formula & space group & method & result \\
\hline
Li3 Lu1 P2 & P-3m1 & r2SCAN & n(Lu 5d) per atom summed over filled states 2.0; n(Lu 4f) per atom summed over filled states 14; band center ε_4f − E$_{VBM}$ of occupied Lu states -5.04 eV; n(P 3p) per atom summed over filled states 4.5; band center ε_3p − E$_{VBM}$ of occupied P states -2.60 eV \\
monoclinic AmLiO$_{6}$SrTe & Pc & r2SCAN & n(Te 5p) per atom summed over filled states 1.2; band center ε_5p − E$_{VBM}$ of occupied Te states -6.56 eV; n(O 2p) per atom summed over filled states 5.0; band center ε_2p − E$_{VBM}$ of occupied O states -3.59 eV \\
TiSnS2 & P3m1 & r²SCAN+rVV10 & interband contribution to ε$_{2}$ at 3 eV 6.9; interband contribution to ε$_{2}$ at 5 eV 9.5 \\
monoclinic Nd$_{2}$O$_{12}$S$_{3}$ & C2/c & r2SCAN & Pugh's ratio B/G 1.93; longitudinal wave velocity 5.16 km s⁻¹; transverse acoustic velocity 2.85 km s⁻¹; average acoustic velocity 3.18 km s⁻¹; θ$_{Debye}$ 392 K; minimum lattice thermal conductivity 1.0 W/(m K) \\
triclinic GaInSe$_{2}$Te$_{2}$Zn & P1 & r²SCAN+rVV10 & electron effective mass m$_{n}$* (density of states) 0.16 m_0; effective density of states at the conduction band edge at 300 K 1.6e+18 per cm³; E$_{CB2}$ − E$_{CB1}$ 0.88 eV; hole effective mass m$_{h}$* 0.61 m_0; m$_{dh}$* 1.8 m_0; effective density of states in the valence band at 300 K 6.3e+19 per cm³ \\
tetragonal Cl$_{2}$EuH$_{2}$Sr & P4mm & r2SCAN & Pugh's ratio B/G 1.60; longitudinal wave velocity 4.22 km s⁻¹; transverse acoustic velocity 2.46 km s⁻¹; average acoustic velocity 2.73 km s⁻¹; θ$_{Debye}$ 304 K; minimum lattice thermal conductivity 0.71 W/(m K) \\
tetragonal LaPd$_{9}$Sn$_{2}$ & P4/mmm & r2SCAN & reflectance at 450 nm 55 %; reflectance at 550 nm 60 %; reflectance at 633 nm 60 %; reflectance at 650 nm 60 % \\
CsRb2Cd2Cl7 & I4/mmm & r²SCAN+rVV10 & nearest-neighbour bond length d(Cd–Cl) 2.56 Å; nearest-neighbour bond length d(Rb–Cl) 3.21 Å; nearest-neighbour bond length d(Cs–Cl) 3.65 Å \\
trigonal AgF$_{6}$InZn & P$\bar{3}$1c & r2SCAN & indium electric field gradient (V$_{zz}$) 5.34 ×10²¹ V/m²; In-site field-gradient asymmetry parameter 0.00; absolute value of eQV_zz/h at the indium nucleus 99.7 MHz; highest nuclear quadrupole resonance frequency of indium 16.6 MHz; fluorine electric field gradient (V$_{zz}$) -7.40 ×10²¹ V/m²; F-site field-gradient asymmetry parameter 0.55 \\
Zr3Rh4As4 & Pm & r2SCAN & nearest-neighbour bond length d(Rh–As) 2.43 Å; nearest-neighbour bond length d(Zr–As) 2.68 Å \\
Sr2CuZn5 & Cmcm & r2SCAN & interband contribution to ε$_{2}$ at 0.5 eV 105; interband contribution to ε$_{2}$ at 0.75 eV 76; interband contribution to ε$_{2}$ at 1 eV 51; interband contribution to ε$_{2}$ at 1.25 eV 35; interband contribution to ε$_{2}$ at 1.5 eV 23; interband contribution to ε$_{2}$ at 2 eV 13 \\
tetragonal Ag$_{3}$In$_{4}$SnSr$_{2}$ & P$\bar{4}$m2 & r2SCAN & plasma energy 4.74 eV; rms band velocity at the Fermi level 7.60 ×10⁵ m/s; ρ$_{0}$ × λ 17.5 ×10⁻¹⁶ Ω m²; ω$_{p}$,min 3.72 eV; largest principal value of ω$_{p}$ 5.17 eV; ρλ product along the best axis 14.8 ×10⁻¹⁶ Ω m² \\